When La substituting for Ca (14-fold site) in Ca4AuAg2In (R-3m) (1 in 16) is calculated with SG4, the DOS within ~0.4 eV of EF is 0.608 states/eV per atom.
We ran SCAN on orthorhombic Cu₂HgGeTe₂S₂ (Fmm2) (remark: doubtful: it includes the strain energy of another functional's geometry) and found that its ΔHf is -0.2 eV/atom.
When monoclinic Co-Ni-Cu compound CoNi₄Cu₅ (C2/m) is calculated with r2SCAN, the calculated Eg is 0.0 eV.
We ran MS1 on the (101̄0) surface plane of trigonal Nb-Ru compound Nb₂Ru (P3̄m1) (7.8 Å film) (remark: doubtful: it includes the strain energy of another functional's geometry) and found that its surface energy σ is 2.8 J/m2.
When Cl substituting for S (site 8 of 10) in Hf2ZrTi2S10 (P3m1) (1 in 30) is calculated with r2SCAN+rVV10, the substitution energy E_sub is -0.1 eV.
When the (010) surface plane of orthorhombic Mn-Rh-Al compound MnRh₆Al₅ (Cmmm) (6.3 Å film) is calculated with MACE-MPA-0 (machine-learned potential), the surface energy σ is 1.9 J/m2.
We ran HSE06 on the (010) surface of ZrMnP (Pnma) (3.6 Å film) (remark: doubtful: the result may owe much to the strain of another method's geometry) and found that its net magnetic moment μ is 0.7 μB per atom.
We ran HSE06 on the (001) surface plane of tetragonal Cr-Cu compound CrCu₈ (I4/mmm) (3.6 Å film) and found that its net magnetic moment μ is 0.5 μB per atom.
Experiment gives undoped Ag2SnTe3 (phase not stated) a band gap of 0.08 eV (electrical). When Zn at the Ag position (Zn_Ag) (site 1 of 3) in orthorhombic silver tin telluride (Ag₂SnTe₃) (Fdd2) (1 in 8) is calculated with SOGGA11, the calculated maximum bandgap in the neighbourhood of the Fermi energy is 0.547 eV and the calculated energy gap between occupied and unoccupied states is 0.000 eV.
We ran PBEsol on the (110) surface plane of tetragonal V-Pd compound VPd (P4/mmm) (9.4 Å film) and found that its WF is 4.5 eV.
When Ti substituting for Al (6-fold site) in Bi2Al4O9 (Pbam) (1 in 8) is calculated with r2SCAN+D3(BJ), the total spin moment ms of the cell is 0.944 μB and the maximum spin magnetic moment on a single atom is 0.627 μB.
When an atomically thin sheet of monoclinic nickel vanadium selenide (NiV₂Se₆) (C2/m) (1 layer) is calculated with HSE06+D3(BJ) (remark: doubtful: it includes the strain energy of another functional's geometry), the ΔHf is -0.5 eV/atom.
When the (001) surface plane of pseudobrookite-type iron dititanate (20.0 Å film) is calculated with r2SCAN, the calculated Eg is 0.4 eV.
When monoclinic Mn-Au-Ag compound MnAu₆Ag₂ (C2/m) is calculated with PBEsol (remark: without LO-TO splitting), the highest optical phonon frequency at Γ is 167 cm-1.
We ran MACE-MPA-0 (machine-learned potential) on Fe7Co5PdNi (P4mm) and found that its ΔHf is 0.0 eV/atom.
When Cu substituting for Mg in MgAuAg3 (C2/c) (1 in 6) is calculated with BEEF-vdW, the DOS within ~0.4 eV of EF is 0.267 states/eV per atom.